Relaxed structures from a DFT study of these cases:
- interstitial H in CuAl2 (I4/mcm)
- off-center H on Cu's site in CuAl2 (I4/mcm)
- interstitial H next to a vacancy of Al in CuAl2 (I4/mcm)

They can include metastable forms and reference structures, such as a clean host or a free molecule. Learned potentials proposed many of the starting structures, and made any amorphous part.

A periodic cell (Al128Cu64H), relaxed in r2SCAN:
193
Lattice="-12.0028 0 -9.6007 0 12.0028 -9.6007 12.0028 0 -9.6007" pbc="T T T"
Cu 0.011 11.996 -27.591
Al -2.043 11.045 -26.351
Al 0.961 9.963 -26.338
Al 0.958 8.044 -23.982
Al -0.958 9.96 -23.982
Al -3.96 11.047 -23.992
Al 2.048 11.05 -23.984
Cu 0.001 5.997 -22.787
Cu -3.005 9.003 -22.787
Cu 3.005 9.002 -22.787
Al 0.954 3.951 -21.596
Al 2.048 6.954 -21.594
Al -0.958 8.044 -21.594
Al 5.051 8.048 -21.596
Al -5.051 9.956 -21.596
Al 0.958 9.96 -21.594
Al 3.961 11.048 -21.596
Al -2.048 11.05 -21.594
Cu -0.001 5.999 -20.397
Cu -3.003 9.001 -20.397
Cu 3.003 9.003 -20.397
Al 0.96 2.038 -19.201
Al -0.953 3.949 -19.201
Al -3.961 5.041 -19.201
Al 2.045 5.043 -19.201
Al -2.05 6.952 -19.201
Al 3.959 6.957 -19.201
Al -5.053 8.049 -19.201
Al 0.956 8.047 -19.201
Al 6.964 8.042 -19.201
Al -6.964 9.962 -19.201
Al -0.956 9.958 -19.201
Al 5.053 9.955 -19.201
Al -3.959 11.047 -19.201
Al 8.036 11.048 -19.201
Al -9.946 11.059 -19.201
Al 2.05 11.052 -19.201
Cu -3.002 2.997 -18
Cu 3.001 3.001 -18.002
Cu -6.005 6 -18
Cu -0.001 5.999 -18.006
Cu 6.001 6.001 -18.002
Cu -9.009 9.013 -17.99
Cu -3.003 9.001 -18.006
Cu 3.003 9.003 -18.006
Cu 9.009 8.991 -17.99
Al -3.956 0.955 -16.794
Al 2.044 0.958 -16.795
Al -0.958 2.04 -16.798
Al -5.046 3.956 -16.8
Al 0.954 3.951 -16.807
Al -8.047 5.046 -16.794
Al -2.046 5.042 -16.807
Al 3.96 5.042 -16.804
Al -3.961 6.956 -16.807
Al 2.048 6.954 -16.809
Al 8.044 6.958 -16.795
Al -6.962 8.044 -16.798
Al -0.958 8.044 -16.808
Al 5.051 8.048 -16.807
Al -5.051 9.956 -16.807
Al 0.958 9.96 -16.808
Al 6.962 9.96 -16.798
Al -8.044 11.046 -16.795
Al 3.961 11.048 -16.807
Al -2.048 11.05 -16.809
Al -9.96 6.959 -16.75
Al 11.042 8.041 -16.737
Cu 0.002 0.013 -15.581
Cu -3.002 3.002 -15.6
Cu 3.001 3 -15.603
Cu -6 6 -15.6
Cu 0.001 5.997 -15.616
Cu 6.003 6.001 -15.603
Cu -8.989 9.004 -15.581
Cu -3.005 9.003 -15.616
Cu 3.005 9.002 -15.616
Cu 8.989 9 -15.581
Al -2.045 0.96 -14.391
Al 3.957 0.956 -14.402
Al -5.046 2.045 -14.402
Al 0.958 2.048 -14.393
Al 6.957 2.045 -14.4
Al -6.957 3.956 -14.402
Al -0.958 3.954 -14.409
Al 5.046 3.956 -14.4
Al -9.957 5.042 -14.391
Al -3.957 5.045 -14.401
Al 2.045 5.042 -14.411
Al 8.046 5.045 -14.402
Al -8.042 6.957 -14.391
Al -2.048 6.954 -14.419
Al 3.96 6.957 -14.411
Al 9.954 6.954 -14.384
Al -5.049 8.044 -14.409
Al 0.958 8.044 -14.421
Al 6.954 8.044 -14.393
Al -6.954 9.96 -14.393
Al -0.958 9.96 -14.421
Al 5.049 9.96 -14.409
Al -3.96 11.047 -14.411
Al 2.048 11.05 -14.419
Cu -6.003 0.001 -13.2
Cu -0.001 0.004 -13.187
Cu 6 0.001 -13.203
Cu -9.001 3 -13.2
Cu -3.001 3.002 -13.2
Cu 3.002 2.999 -13.203
Cu 9.001 3.002 -13.203
Cu -6 6.001 -13.2
Cu -0.002 5.989 -13.221
Cu 6.003 6 -13.203
Cu -3.013 9 -13.221
Cu 3.013 9.004 -13.221
Al 2.043 6.959 -12.052
Al -0.961 8.041 -12.065
Al 0.961 9.963 -12.065
Al -2.043 11.045 -12.052
Al -3.96 0.959 -11.999
Al 2.046 0.96 -11.995
Al 8.047 0.955 -12.009
Al -6.957 2.045 -11.998
Al 5.046 2.045 -12.002
Al -0.954 2.05 -11.996
Al -5.045 3.957 -11.998
Al 0.958 3.961 -12.005
Al 6.957 3.956 -12.002
Al -8.043 5.042 -11.999
Al -2.044 5.044 -12.007
Al 3.956 5.046 -12.009
Al 9.956 5.042 -11.995
Al -3.958 6.958 -12.007
Al 8.042 6.956 -11.995
Al 5.041 8.044 -12.005
Al -5.041 9.96 -12.005
Al 3.958 11.046 -12.007
Cu -6.001 0 -10.801
Cu 0.001 0.002 -10.796
Cu 6.005 0.001 -10.802
Cu -9.002 3.001 -10.801
Cu -3.001 3 -10.801
Cu 3.002 3.005 -10.802
Cu 9.001 2.997 -10.802
Cu -6.002 6.001 -10.801
Cu -0.011 6.009 -10.812
Cu 5.997 6 -10.802
Cu -2.993 8.991 -10.812
Cu 2.993 9.013 -10.812
Cu 0.011 11.996 -10.812
Al -8.042 0.96 -9.601
Al -2.045 0.958 -9.601
Al 3.961 0.961 -9.601
Al 9.957 0.966 -9.601
Al -5.047 2.046 -9.601
Al 6.957 2.045 -9.601
Al 0.953 2.052 -9.601
Al -6.956 3.955 -9.601
Al -0.96 3.963 -9.601
Al 5.046 3.956 -9.601
Al -3.96 5.042 -9.601
Al 2.046 5.035 -9.601
Al -2.057 6.945 -9.601
Al 3.967 6.957 -9.601
Al 1.157 7.845 -9.601
H 0 9.002 -9.601
Al -1.157 10.159 -9.601
Cu -6.001 0 -8.401
Cu 0.001 0.002 -8.406
Cu 6.005 0.001 -8.4
Cu -3.001 3 -8.401
Cu 3.002 3.005 -8.4
Cu -0.011 6.009 -8.389
Al -3.96 0.959 -7.203
Al 2.046 0.96 -7.207
Al -6.957 2.045 -7.203
Al 5.046 2.045 -7.2
Al -0.954 2.05 -7.206
Al -5.045 3.957 -7.203
Al 0.958 3.961 -7.197
Al -2.044 5.044 -7.194
Cu -6.003 0.001 -6.002
Cu -0.001 0.004 -6.015
Cu 6 0.001 -5.999
Cu -3.001 3.002 -6.002
Cu 3.002 2.999 -5.999
Cu -0.002 5.989 -5.98
Al -2.045 0.96 -4.81
Al 3.957 0.956 -4.8
Al 0.958 2.048 -4.808
Al -0.958 3.954 -4.793
Cu 0.002 0.013 -3.621
Al 2.044 0.958 -2.406
Al -0.958 2.04 -2.404

A periodic cell (Al128Cu63H), relaxed in r2SCAN:
192
Lattice="-12.0028 0 -9.6007 0 12.0028 -9.6007 12.0028 0 -9.6007" pbc="T T T"
Al -2.034 11.049 -26.408
Cu 0 12.001 -25.203
Al 0.956 8.047 -24
Al -0.955 9.958 -24.002
Al -3.954 11.047 -24.002
Al 2.043 11.044 -24.001
Cu 0 5.997 -22.801
Cu -3 8.999 -22.801
Cu 3.004 9.001 -22.795
Cu -6.003 12.001 -22.801
Cu 0 12 -22.802
Al 2.043 6.958 -21.599
Al -0.956 8.04 -21.599
Al -5.045 9.956 -21.603
Al 0.956 9.954 -21.599
Al -2.045 11.044 -21.6
Al 3.961 11.048 -21.597
Al -8.067 11.056 -21.589
Cu -0.001 5.987 -20.401
Cu -3.002 8.997 -20.401
Cu 3.004 9.003 -20.398
Cu -6.003 11.998 -20.403
Cu 0 12.001 -20.402
Al 0.938 2.077 -19.181
Al -0.978 3.956 -19.203
Al -3.961 5.044 -19.201
Al 2.047 5.048 -19.202
Al -2.045 6.956 -19.198
Al 3.96 6.96 -19.201
Al -5.049 8.045 -19.203
Al 0.957 8.042 -19.202
Al 6.968 8.054 -19.2
Al -6.965 9.957 -19.202
Al -0.956 9.956 -19.203
Al 5.049 9.959 -19.199
Al -9.989 11.036 -19.19
Al -3.958 11.044 -19.204
Al 2.045 11.047 -19.2
Al 8.063 11.058 -19.193
Cu -0.009 0.001 -18.042
Cu -3.006 3 -18.001
Cu 2.997 2.992 -18.01
Cu -6 6 -18
Cu -0.002 6.004 -18
Cu 6.003 6.004 -18.001
Cu -8.996 8.991 -17.99
Cu -3.002 9.002 -18.001
Cu 3.001 9.002 -17.999
Cu 9.011 9.006 -18
Cu -6.003 12 -18.001
Al 2.03 0.94 -16.831
Al -0.954 2.035 -16.818
Al -5.048 3.953 -16.802
Al 0.948 3.956 -16.798
Al -2.052 5.05 -16.795
Al 3.954 5.041 -16.805
Al -9.954 6.949 -16.794
Al -3.962 6.965 -16.797
Al 2.043 6.96 -16.797
Al 8.047 6.962 -16.801
Al -6.956 8.045 -16.798
Al 5.041 8.046 -16.798
Al -0.955 8.052 -16.799
Al -11.046 9.969 -16.808
Al -5.042 9.96 -16.798
Al 0.957 9.963 -16.797
Al 6.96 9.956 -16.801
Al -8.051 11.045 -16.792
Al -2.043 11.048 -16.802
Al 3.955 11.047 -16.798
Cu -3.001 2.999 -15.603
Cu 2.995 2.99 -15.61
Cu -6.002 6.002 -15.599
Cu -0.002 6.003 -15.601
Cu 5.998 6.001 -15.603
Cu -9.001 8.996 -15.593
Cu -2.999 9.006 -15.599
Cu 2.998 9.004 -15.597
Cu 9.005 9.002 -15.601
Cu -5.999 12.001 -15.599
Cu 6.002 12.001 -15.601
Al -2.041 0.955 -14.405
Al 3.955 0.95 -14.403
Al -5.043 2.042 -14.403
Al 0.954 2.039 -14.408
Al 6.95 2.048 -14.407
Al -6.958 3.957 -14.402
Al -0.955 3.954 -14.403
Al 5.036 3.959 -14.404
Al -9.962 5.042 -14.402
Al -3.957 5.043 -14.402
Al 2.043 5.039 -14.406
Al 8.043 5.046 -14.405
Al -8.044 6.956 -14.394
Al -2.046 6.96 -14.4
Al 3.951 6.957 -14.398
Al 9.96 6.958 -14.403
Al 6.961 8.042 -14.405
Al -5.041 8.05 -14.399
Al 0.948 8.057 -14.392
Al -6.959 9.96 -14.398
Al -0.954 9.974 -14.39
Al 5.044 9.956 -14.4
Al -3.948 11.054 -14.394
Al 2.032 11.054 -14.382
Cu 6.001 0 -13.199
Cu -9.002 3.005 -13.202
Cu -2.999 3 -13.202
Cu 2.998 2.997 -13.207
Cu 8.99 3.005 -13.212
Cu -5.996 6.004 -13.2
Cu 0.001 5.999 -13.202
Cu 5.998 6.003 -13.204
Cu -2.997 9.012 -13.2
Cu 3 9.003 -13.198
Al -3.957 0.955 -12.001
Al 2.045 0.956 -11.999
Al 8.058 0.952 -12.009
Al -6.957 2.045 -12.005
Al -0.955 2.043 -12.002
Al 5.044 2.042 -12.005
Al -11.059 3.936 -11.998
Al -5.043 3.959 -12.002
Al 0.957 3.959 -12.002
Al 6.95 3.958 -12.007
Al -2.043 5.048 -12.003
Al 3.952 5.049 -12.003
Al 9.957 5.035 -12.002
Al -8.04 5.053 -12.002
Al -3.948 6.969 -12
Al 2.038 6.97 -11.996
Al 8.045 6.952 -12.001
Al 5.04 8.047 -12.001
Al -6.948 8.053 -11.997
Al -0.948 8.058 -12.007
Al -5.029 9.966 -11.993
Al 0.944 10.003 -11.989
Al -1.977 11.071 -11.981
Cu 6.015 0.001 -10.799
Cu -8.985 3.019 -10.804
Cu -3 3.003 -10.804
Cu 3.001 3.003 -10.804
Cu 8.994 2.998 -10.805
Cu -5.992 6.009 -10.8
Cu 0.001 6.013 -10.801
Cu 5.998 6.002 -10.802
Cu -2.977 9.025 -10.799
Cu 2.99 9.009 -10.795
H -10.977 0.685 -10.641
Al -8.042 0.947 -9.603
Al -2.046 0.956 -9.603
Al 3.96 0.958 -9.602
Al 10.007 0.956 -9.621
Al -5.045 2.042 -9.604
Al 0.958 2.043 -9.605
Al 6.963 2.04 -9.603
Al -6.951 3.96 -9.601
Al -0.955 3.96 -9.604
Al 5.046 3.955 -9.603
Al 2.043 5.045 -9.6
Al -3.95 5.054 -9.603
Al -2.035 6.974 -9.604
Al 3.956 6.956 -9.595
Al 0.953 8.056 -9.588
Al -0.932 10.019 -9.615
Cu -0.002 0 -8.401
Cu 5.999 0 -8.399
Cu -3.002 3.003 -8.407
Cu 2.999 2.998 -8.401
Cu 0 6 -8.4
Al 8.055 0.95 -7.208
Al -3.956 0.957 -7.202
Al 2.041 0.954 -7.2
Al -6.961 2.039 -7.201
Al -0.958 2.044 -7.205
Al 5.041 2.043 -7.2
Al -5.05 3.956 -7.208
Al 0.954 3.955 -7.202
Al -2.045 5.045 -7.202
Al 3.96 5.038 -7.201
Al -0.947 8.055 -7.205
Cu -0.002 0.001 -5.998
Cu -3.007 3.004 -6.009
Cu 2.995 2.997 -5.999
Cu -0.002 6 -6
Al 3.955 0.95 -4.807
Al -2.04 0.955 -4.803
Al 0.941 2.034 -4.788
Al -0.954 3.945 -4.804
Cu -0.002 0.004 -3.558
Al 2.04 0.967 -2.431
Al -0.99 2.006 -2.42

A periodic cell (Al128Cu63H), relaxed in r2SCAN:
192
Lattice="-12.0028 0 -9.6007 0 12.0028 -9.6007 12.0028 0 -9.6007" pbc="T T T"
Cu 0.009 12.001 -27.642
Al 0.955 8.049 -24.004
Al -0.954 9.964 -24.008
Al 2.041 11.047 -24.006
Al -3.955 11.052 -24.004
Cu -0.001 6.004 -22.803
Cu -2.998 9.005 -22.807
Cu 2.999 9.003 -22.803
Al 2.043 6.955 -21.604
Al -0.957 8.043 -21.603
Al -5.044 9.96 -21.605
Al 0.955 9.959 -21.603
Al -2.045 11.047 -21.6
Al 3.957 11.048 -21.602
Cu -0.001 5.99 -20.402
Cu -3.001 9 -20.405
Cu 3 9 -20.405
Cu -6.015 12.002 -20.4
Al 0.932 1.983 -19.215
Al -0.953 3.947 -19.189
Al -3.956 5.047 -19.196
Al 2.035 5.029 -19.205
Al 3.95 6.949 -19.203
Al -2.043 6.957 -19.201
Al -5.046 8.047 -19.204
Al 0.955 8.043 -19.205
Al 6.951 8.043 -19.202
Al -6.963 9.962 -19.204
Al -0.958 9.96 -19.206
Al 5.045 9.961 -19.205
Al -10.007 11.047 -19.222
Al -3.96 11.045 -19.203
Al 2.046 11.047 -19.204
Al 8.042 11.055 -19.204
Cu -3.007 3.012 -17.99
Cu 2.992 2.997 -18
Cu -6.003 6.003 -18
Cu 0 6.003 -18
Cu 6 5.999 -18.001
Cu -8.997 9.003 -18.001
Cu -2.999 9.004 -18.002
Cu 3.002 9 -18.008
Cu 9.006 9.01 -18.01
Al -3.952 0.958 -16.792
Al 2.034 0.954 -16.807
Al -0.957 2.034 -16.808
Al 5.043 2.047 -16.801
Al 0.947 3.947 -16.806
Al -5.047 3.958 -16.798
Al -8.041 5.038 -16.797
Al 3.956 5.041 -16.801
Al -2.049 5.053 -16.794
Al -9.95 6.953 -16.795
Al -3.96 6.965 -16.802
Al 2.045 6.958 -16.803
Al 8.049 6.962 -16.805
Al -6.955 8.049 -16.802
Al -0.954 8.048 -16.803
Al 5.05 8.047 -16.809
Al -11.049 9.968 -16.818
Al -5.041 9.96 -16.8
Al 0.959 9.959 -16.806
Al 6.962 9.964 -16.802
Al -2.041 11.049 -16.8
Al 3.956 11.046 -16.803
Al -8.055 11.053 -16.808
Al 9.973 11.063 -16.831
Cu 0 0.002 -15.603
Cu -3.002 3.007 -15.592
Cu 2.998 3.001 -15.601
Cu -6.001 6.001 -15.599
Cu 0.002 6.003 -15.6
Cu 6.005 6.002 -15.603
Cu -9.001 9.004 -15.603
Cu -2.995 9.006 -15.599
Cu 3.007 8.999 -15.61
Cu 9.008 9.013 -15.61
Al -2.043 0.959 -14.4
Al 3.954 0.956 -14.401
Al -5.044 2.043 -14.398
Al 0.955 2.044 -14.402
Al 6.959 2.047 -14.4
Al -6.962 3.953 -14.399
Al -0.956 3.956 -14.399
Al 5.041 3.96 -14.405
Al -9.957 5.042 -14.4
Al -3.959 5.047 -14.393
Al 2.043 5.044 -14.403
Al 8.052 5.046 -14.398
Al -8.046 6.96 -14.402
Al -2.041 6.961 -14.402
Al 3.96 6.956 -14.405
Al 9.96 6.963 -14.406
Al -5.045 8.046 -14.402
Al 6.967 8.044 -14.404
Al 0.954 8.058 -14.404
Al -6.959 9.961 -14.403
Al -0.941 9.969 -14.389
Al 5.053 9.955 -14.407
Al 2.04 11.047 -14.404
Al -3.955 11.053 -14.407
Cu -6.001 0 -13.199
Cu 0 0.003 -13.201
Cu 6.004 0.002 -13.2
Cu -9.006 2.991 -13.2
Cu -3.004 3.002 -13.194
Cu 3 3.004 -13.2
Cu 9.003 3 -13.198
Cu -6.006 5.999 -13.2
Cu 0 6.005 -13.2
Cu 6.004 6 -13.204
Cu -3 8.997 -13.202
Cu 3.013 8.998 -13.212
Cu 0.002 11.998 -13.158
Al 8.067 0.946 -11.988
Al -3.961 0.955 -11.996
Al 2.045 0.959 -11.999
Al -6.974 2.036 -11.993
Al -0.956 2.048 -11.998
Al 5.045 2.047 -12.002
Al -11.055 3.944 -12.007
Al -5.055 3.95 -11.997
Al 0.956 3.963 -11.998
Al 6.962 3.955 -12.001
Al -8.055 5.034 -12
Al -2.043 5.045 -11.998
Al 9.965 5.032 -11.996
Al 3.958 5.05 -12.001
Al -3.962 6.95 -12.002
Al 2.045 6.968 -12.002
Al 8.051 6.953 -12.003
Al -6.96 8.044 -12.002
Al 5.052 8.044 -12.007
Al -0.944 8.067 -11.998
Al -5.046 9.958 -12.005
Al 0.99 9.996 -12.021
Al -2.039 11.036 -12.032
Al 3.945 11.051 -12.009
Cu 0 0.002 -10.802
Cu 6.003 0.005 -10.802
Cu -9.025 2.977 -10.799
Cu -3.004 3 -10.797
Cu 3.002 3.006 -10.8
Cu 9.013 2.994 -10.795
Cu -6.01 5.994 -10.8
Cu 0.001 6.016 -10.8
Cu 6.005 6.001 -10.802
Cu -3.018 8.984 -10.804
Cu 3.009 9.005 -10.805
H -1.028 11.32 -10.639
Al -8.063 0.944 -9.593
Al -2.045 0.956 -9.599
Al 3.958 0.958 -9.603
Al 9.989 0.967 -9.589
Al -5.049 2.044 -9.598
Al 0.956 2.047 -9.602
Al 6.965 2.046 -9.601
Al -6.968 3.949 -9.6
Al -0.957 3.961 -9.601
Al 5.049 3.957 -9.602
Al -3.96 5.043 -9.6
Al 2.045 5.047 -9.597
Al -2.047 6.955 -9.601
Al 3.961 6.959 -9.6
Al 0.978 8.046 -9.602
Al -0.938 9.926 -9.581
Cu -6 0 -8.399
Cu 0.002 0 -8.401
Cu 6.003 0.002 -8.4
Cu -3.001 3.001 -8.398
Cu 3.002 3.001 -8.4
Cu 0.002 5.999 -8.399
Al -3.955 0.956 -7.197
Al 2.043 0.955 -7.201
Al -0.957 2.04 -7.196
Al 5.042 2.043 -7.197
Al -5.041 3.957 -7.198
Al 0.955 3.951 -7.198
Al -2.043 5.043 -7.196
Al -0.948 8.047 -7.197
Cu -6.002 0.002 -6
Cu 0.002 -0.001 -5.998
Cu 5.999 0.001 -5.998
Cu -2.998 2.999 -5.996
Cu 2.999 2.996 -5.998
Cu 0.002 5.999 -6
Al -2.032 0.949 -4.781
Al 3.948 0.948 -4.793
Al 0.954 2.028 -4.789
Al -0.948 3.945 -4.791
Al 1.977 0.932 -2.38
Al -0.944 1.999 -2.388

A periodic cell (Al128Cu63H), relaxed in r2SCAN:
192
Lattice="-12.0028 0 -9.6007 0 12.0028 -9.6007 12.0028 0 -9.6007" pbc="T T T"
Al 0.956 8.055 -24.005
Al -0.955 9.965 -24.011
Al -3.952 11.047 -24.005
Al 2.039 11.049 -24.009
Cu 0.003 6.011 -22.806
Cu -2.997 9.002 -22.801
Cu 3.001 9.007 -22.801
Cu -5.994 12 -22.806
Al -2.046 5.054 -21.602
Al 2.044 6.963 -21.603
Al -0.953 8.045 -21.599
Al -5.042 9.959 -21.602
Al 0.957 9.962 -21.599
Al 6.953 9.955 -21.596
Al -2.039 11.045 -21.6
Al 3.959 11.05 -21.598
Cu 0.002 5.992 -20.4
Cu -2.998 9.002 -20.4
Cu 3.001 9.004 -20.399
Cu -6.006 12.001 -20.402
Al 0.97 1.998 -19.215
Al -0.947 3.945 -19.194
Al -3.954 5.044 -19.204
Al 2.046 5.04 -19.194
Al -2.041 6.958 -19.199
Al 3.956 6.957 -19.201
Al -5.048 8.048 -19.204
Al 0.955 8.045 -19.202
Al 6.951 8.046 -19.197
Al -6.963 9.961 -19.202
Al -0.953 9.962 -19.191
Al 5.042 9.963 -19.197
Al -3.955 11.048 -19.203
Al 2.041 11.049 -19.19
Al -10.016 11.06 -19.235
Al 8.069 11.058 -19.203
Cu -0.002 0.002 -18.084
Cu -3.001 3.001 -18.002
Cu 3.002 3.001 -17.998
Cu -6.002 6.001 -18.004
Cu 0.001 6.004 -17.999
Cu 6.001 6.002 -18
Cu -9.003 9.008 -18.002
Cu -3 9.006 -18
Cu 2.996 9.005 -17.998
Cu 9.001 9.002 -18
Al 2.029 0.954 -16.82
Al -0.956 2.026 -16.824
Al 5.046 2.047 -16.798
Al 0.945 3.941 -16.807
Al -5.043 3.953 -16.806
Al -2.048 5.047 -16.798
Al 3.956 5.044 -16.801
Al -9.953 6.959 -16.802
Al -3.96 6.961 -16.805
Al 2.042 6.964 -16.796
Al 8.047 6.96 -16.803
Al -6.959 8.048 -16.804
Al 5.039 8.043 -16.8
Al -0.951 8.052 -16.801
Al -11.048 9.979 -16.827
Al -5.045 9.957 -16.802
Al 0.952 9.972 -16.773
Al 6.956 9.954 -16.801
Al -2.037 11.046 -16.779
Al 9.974 11.049 -16.826
Al -8.059 11.057 -16.81
Al 3.95 11.053 -16.8
Cu -0.001 0.001 -15.623
Cu -2.998 2.998 -15.603
Cu 3 3 -15.599
Cu -6.001 5.999 -15.605
Cu 0.002 6.001 -15.602
Cu 6.001 6.002 -15.601
Cu -9.004 9.007 -15.604
Cu -2.999 9 -15.601
Cu 2.999 9.006 -15.599
Cu 9.003 9.005 -15.602
Al -2.038 0.954 -14.408
Al 3.952 0.956 -14.401
Al -5.037 2.039 -14.405
Al 0.956 2.039 -14.407
Al 6.95 2.048 -14.407
Al -6.951 3.953 -14.404
Al -0.954 3.953 -14.404
Al 5.04 3.959 -14.399
Al -3.961 5.034 -14.403
Al 2.043 5.042 -14.403
Al 8.046 5.049 -14.403
Al -9.949 5.054 -14.415
Al -2.049 6.946 -14.41
Al -8.041 6.967 -14.405
Al 3.954 6.96 -14.401
Al 9.962 6.963 -14.406
Al -5.055 8.042 -14.407
Al 6.963 8.043 -14.401
Al 0.941 8.064 -14.394
Al -6.963 9.962 -14.405
Al -0.963 9.978 -14.359
Al 5.05 9.953 -14.407
Al -3.964 11.038 -14.402
Al 2.019 11.054 -14.359
Cu 0.001 0 -13.205
Cu 5.999 0 -13.203
Cu -8.983 3.005 -13.204
Cu -2.997 2.996 -13.201
Cu 2.998 3.001 -13.198
Cu 9 3.001 -13.207
Cu -6.003 5.997 -13.204
Cu 0 5.999 -13.204
Cu 5.999 6.001 -13.203
Cu -3.021 8.972 -13.209
Cu 3 9.001 -13.203
Al -9.937 0.945 -11.987
Al -3.956 0.953 -12.001
Al 2.042 0.956 -11.999
Al 8.039 0.96 -12.009
Al -6.957 2.035 -11.998
Al -0.954 2.041 -11.998
Al 5.042 2.042 -12
Al 11.076 2.19 -12.027
Al -10.987 3.995 -12.006
Al -5.045 3.953 -12.001
Al 0.954 3.96 -11.999
Al 6.956 3.954 -12.004
Al -8.044 5.048 -12.002
Al -2.039 5.04 -12.003
Al 3.951 5.05 -12
Al -3.96 6.943 -12.003
Al 2.038 6.968 -12
Al 8.044 6.958 -12
Al -6.958 8.043 -12
Al 5.045 8.048 -12.002
Al -0.96 8.053 -12.009
Al 0.957 9.972 -11.985
Al -2.115 10.997 -12.009
Al 3.968 11.033 -12.007
Cu 0.001 0 -10.793
Cu 6.012 -0.001 -10.799
Cu -8.992 2.998 -10.797
Cu -2.999 2.998 -10.801
Cu 2.998 3.002 -10.798
Cu 9.012 2.99 -10.803
Cu -6.002 5.998 -10.801
Cu -0.001 6.015 -10.803
Cu 6 6 -10.803
Cu -3.005 8.989 -10.797
Cu 2.996 9.009 -10.799
Al -8.054 0.949 -9.594
Al -2.04 0.955 -9.591
Al 3.96 0.954 -9.602
Al 10.027 0.963 -9.641
Al -5.042 2.041 -9.601
Al 0.955 2.04 -9.59
Al 6.962 2.045 -9.602
Al -6.952 3.955 -9.595
Al -0.952 3.959 -9.604
Al 5.046 3.955 -9.603
Al -3.955 5.048 -9.603
Al 2.042 5.044 -9.6
Al -2.039 6.963 -9.601
Al 3.954 6.959 -9.6
Al 0.951 8.058 -9.594
Al -0.955 10.002 -9.623
Cu -5.997 0 -8.4
Cu -0.001 0 -8.378
Cu 6.002 0 -8.4
Cu -2.998 3.001 -8.403
Cu 2.999 2.996 -8.398
Cu 0.002 6.001 -8.402
Al 8.062 0.948 -7.211
Al -3.954 0.954 -7.198
Al 2.032 0.954 -7.172
Al -0.953 2.043 -7.186
Al 5.041 2.041 -7.198
Al -5.043 3.959 -7.203
Al 0.954 3.956 -7.2
Al -2.044 5.047 -7.207
Al 3.96 5.041 -7.203
Al -0.947 8.061 -7.21
Cu -6.008 0 -6.004
Cu 6.004 0 -6.003
Cu -3.004 3.007 -6.006
Cu 3 3.001 -5.998
Cu 0.001 6.009 -6.005
Cu -0.007 0.007 -5.943
Al 3.946 0.944 -4.793
Al -2.054 0.966 -4.807
Al 0.954 2.04 -4.759
Al -0.952 3.965 -4.814
Cu -0.027 0.024 -3.451
H -0.829 0.395 -1.997
